First-principles data

* chalcopyrite zinc tin phosphide, under biaxial strain of +2% in the (001) plane: PBEsol+D3(BJ) E$_{strain}$ 5.728 meV per atom, average in-plane stress (σ$_{xx}$ + σ$_{yy}$)/2 (tensile > 0) 2.096 GPa